DFT results

compound; system; method; remark; result
amorphous HfO2 with 6.7 OH per nm²; reaction Ru(tmm)(CO)3 → Ru(tmm)(CO)2* + CO (Ru(tmm)(CO)3 = tricarbonyl(trimethylenemethane)ruthenium), 1.19 nm² cell, gas at 10 Pa; transition-state theory on rev-vdW-DF2//r2SCAN+rVV10; "this method missed its lab check on sticking probabilities; one patch of a glass that a learned potential made; with estimated vibrations"; "lg(r_net / s⁻¹) per site, competing pathways excluded, T = 150 °C -11.8; lg(r_net / s⁻¹) per site, competing pathways excluded, T = 250 °C -9.7; lg(r_net / s⁻¹) per site, competing pathways excluded, T = 350 °C -8.2; lg(r_net / s⁻¹) per site, competing pathways excluded, T = 450 °C -7.1"
amorphous Si3N4, surface groups: 4.3 NH2/nm² + 4.3 NH/nm²; "reaction Ru(tmm)(CO)3 → Ru(tmm)(CO)2* + CO (Ru(tmm)(CO)3 = tricarbonyl(trimethylenemethane)ruthenium) at a full inhibitor layer of benzotriazole (bound by benzotriazole + NH2* → C6H4N3* + NH3; 3.4 per nm²), 1.16 nm² cell, gas at 10 Pa"; transition-state theory on HSE06-D3(BJ)//r2SCAN+rVV10; "not checked against measurements; from a constrained structure, not a true saddle; its edge-sharing tetrahedra may be unusually reactive; one patch of a glass that a learned potential made; the final products' energy is unknown; the slab has a lower form; with estimated vibrations"; "lg(r_net / s⁻¹) per site, competing pathways excluded, T = 150 °C -38.6; lg(r_net / s⁻¹) per site, competing pathways excluded, T = 250 °C -31.3; lg(r_net / s⁻¹) per site, competing pathways excluded, T = 350 °C -26.3"
bare tungsten(110); "reaction HfCpCl3 → C5H4Cl3Hf* + H* (by C-H scission; HfCpCl3 = trichloro(cyclopentadienyl)hafnium) at a full inhibitor layer of aniline (bound by aniline → C6H6N* + ½ H2; 2.0 per nm²), 1.48 nm² cell, gas at 10 Pa"; transition-state theory on optB88-vdW//r2SCAN+rVV10; "not checked against measurements; assumes that the H is carried off; with estimated vibrations"; "lg(r_net / s⁻¹) per site, competing pathways excluded, T = 150 °C 1.4; lg(r_net / s⁻¹) per site, competing pathways excluded, T = 250 °C 0.8; lg(r_net / s⁻¹) per site, competing pathways excluded, T = 350 °C 0.4"
amorphous SiO2 with 4.1×10¹⁴ OH/cm²; "reaction O-H* + MoCl5 → O-MoCl4* + HCl at a full inhibitor layer of (dimethylamino)trimethylsilane (bound by SiMe3(NMe2) + H* → SiC3H9* + C2H7N; 2.8 per nm²), 1.45 nm² cell, gas at 10 Pa"; transition-state theory on HSE06-D3(BJ)//r2SCAN+rVV10; "not checked against measurements; an unconfirmed saddle; one patch of a glass that a learned potential made; the separated products may be too high; the slab has a lower form; with estimated vibrations"; "lg(r_net / s⁻¹) per site, competing pathways excluded, T = 250 °C -17.6; lg(r_net / s⁻¹) per site, competing pathways excluded, T = 400 °C -13.8; lg(r_net / s⁻¹) per site, competing pathways excluded, T = 550 °C -11.4"
amorphous Al2O3 with 7.2×10¹⁴ OH/cm²; "reaction O-H* + AlMe2(OiPr) → O-AlMe2* + iPrOH (AlMe2(OiPr) = isopropoxodimethylaluminium) at a full inhibitor layer of acetic acid (bound by AcOH + OH* → C2H3O2* + H2O; 5.4 per nm²), less one molecule per cell,, 1.11 nm² cell, gas at 10 Pa"; transition-state theory on r2SCAN+rVV10; "not checked against measurements; one patch of a glass that a learned potential made; the reference layer relaxed to a lower form; the slab has a lower form; with estimated vibrations"; "lg(r_net / s⁻¹) per site, competing pathways excluded, T = 150 °C -7.2; lg(r_net / s⁻¹) per site, competing pathways excluded, T = 250 °C -4.6; lg(r_net / s⁻¹) per site, competing pathways excluded, T = 350 °C -4.5"
bare ruthenium(0001); "reaction Ru(tmm)(CO)3 → Ru(tmm)(CO)2* + CO* (Ru(tmm)(CO)3 = tricarbonyl(trimethylenemethane)ruthenium) at a full inhibitor layer of (dimethylamino)trimethylsilane (bound by SiMe3(NMe2) → SiC5H14N* + ½ H2; 1.9 per nm²), less one molecule per cell,, 1.57 nm² cell, gas at 10 Pa"; transition-state theory on r2SCAN+rVV10; "not checked against measurements; no saddle was found; the product can fall back, so it assumes a further step that takes 1 s; the products lie above the transition state; with estimated vibrations"; "lg(r_net / s⁻¹) per site, competing pathways excluded, T = 150 °C -3.0; lg(r_net / s⁻¹) per site, competing pathways excluded, T = 250 °C -2.4; lg(r_net / s⁻¹) per site, competing pathways excluded, T = 350 °C -2.0"
bare molybdenum(110); reaction MoO2Cl2 → MoO2Cl* + Cl*, 1.12 nm² cell, gas at 10 Pa; transition-state theory on rev-vdW-DF2//r2SCAN+rVV10; "this method missed its lab check on sticking probabilities; a structure isn't fully relaxed; an upper limit; no saddle was found; other bonds change too; the adsorbed molecule has a nearly broken bond"; "lg(r_net / s⁻¹) per site, competing pathways excluded, T = 150 °C 4.3; lg(r_net / s⁻¹) per site, competing pathways excluded, T = 250 °C 4.2; lg(r_net / s⁻¹) per site, competing pathways excluded, T = 350 °C 4.2; lg(r_net / s⁻¹) per site, competing pathways excluded, T = 450 °C 4.1"